Formula; Symmetry; System; Method; Remark; Result
Co5ZnO8; F-43m; -; RPBE; -; "hole mass (harmonic mean over directions) 0.847 m_e; largest spin moment on one atom 2.271 μB"
Ba3ZrTiSnO9; Amm2, orthorhombic; -; DFT-LDA; -; hole mass (harmonic mean over directions) 1.273 m_e
In3Al2GaP3As3; Cm, monoclinic; -; PBEsol+D3(BJ); -; hole mass (harmonic mean over directions) 0.148 m_e
NaAg2Cu3Cl6; P31m, trigonal; -; GFN1-xTB (tight binding); doubtful; hole mass (harmonic mean over directions) 3.619 m_e
GeSc2Se3S; Imm2, orthorhombic; -; DFT (PBE); -; "hole mass (harmonic mean over directions) 0.505 m_e; energy of mixing from GeSc2Se4 and GeSc2S4 in the I-4m2 structure 5.276 meV/atom"
Sr2Pb2ZrSnTi2O12; I4mm, tetragonal; -; DFT (PBEsol); doubtful; hole mass (harmonic mean over directions) 1.539 m_e
Ca4PSbO; I4mm, tetragonal; -; DFT (PBEsol); -; "hole mass (harmonic mean over directions) 0.325 m_e; shear modulus (Hill average) 38.28 GPa; Young's modulus (Hill average) 93.35 GPa; elastic constant C11 118.2 GPa; elastic constant C12 30.30 GPa"
LaSi2NbO8; I-4m2, tetragonal; -; DFT (PBEsol); doubtful; hole mass (harmonic mean over directions) 1.285 m_e
TiSnSi2O8; P3m1; -; DFT (PBE); -; hole mass (harmonic mean over directions) 1.721 m_e
Bi4S4BrCl3; Pm; -; LAK; -; hole mass (harmonic mean over directions) 0.764 m_e
In6Se3Te2S; Cm, monoclinic; -; PBE+D3(BJ); doubtful: the gap is so narrow that the bands may be inverted; hole mass (harmonic mean over directions) 0.106 m_e
ordered InTe0.5Se0.5; Cm, monoclinic; nanosheet, thickness of 2 layers; DFT-LDA; -; hole mass (harmonic mean over directions) 1.878 m_e
Gd2LuScO6; P21/c; -; DFT (PBE); doubtful; hole mass (harmonic mean over directions) 1.057 m_e
ordered LiTa0.5Nb0.5O3; R-3, rhombohedral; -; RPBE; doubtful; hole mass (harmonic mean over directions) 1.843 m_e
YNbO4; P21; -; r2SCAN meta-GGA; -; "hole mass (harmonic mean over directions) 1.781 m_e; shear modulus (Hill average) 78.03 GPa; Young's modulus (Hill average) 197.9 GPa; Poisson's ratio (Hill average) 0.268; longitudinal speed of sound in a polycrystal 6.589 km/s"
ScCu3In2O6; C2/m, monoclinic; -; DFT (PBE); doubtful; hole mass (harmonic mean over directions) 3.176 m_e
ZrPI; P3m1, trigonal; nanosheet, thickness 1 layer; PBE+D3(BJ); -; hole mass (harmonic mean over directions) 0.342 m_e
Na3PN2O6; Imm2, orthorhombic; -; PBE+D3(BJ); doubtful; hole mass (harmonic mean over directions) 7.159 m_e
Si3Ge2Sn; Cm; -; r2SCAN meta-GGA; doubtful: the gap is so narrow that the bands may be inverted; hole mass (harmonic mean over directions) 0.134 m_e
ordered Al0.875Ga0.125P0.25As0.75; Imm2, orthorhombic; -; DFT (PBE); -; hole mass (harmonic mean over directions) 0.247 m_e
ordered AuBr0.25Cl0.75; Imm2, orthorhombic; -; DFT (PBE); -; "hole mass (harmonic mean over directions) 0.671 m_e; energy of mixing from AuCl and AuBr in the I41/amd structure 0.287 meV/atom"
ordered InAl0.5Ga0.5O3; R3, rhombohedral; -; DFT (PBEsol); -; "hole mass (harmonic mean over directions) 1.664 m_e; shear modulus (Hill average) 86.65 GPa; Young's modulus (Hill average) 223.8 GPa; highest zone-centre vibration of the computed cell 652.3 cm⁻¹; energy of mixing from InAlO3 and InGaO3 in the R3c structure 3.814 meV/atom; Poisson's ratio (Hill average) 0.291"
ordered Na0.5Li0.5Ta0.5Nb0.5O3; C2, monoclinic; -; DFT (PBE); -; hole mass (harmonic mean over directions) 1.991 m_e
aluminum monoselenide; C2/m, monoclinic; nanosheet, thickness of 5 layers; rev-vdW-DF2; -; hole mass (harmonic mean over directions) 0.818 m_e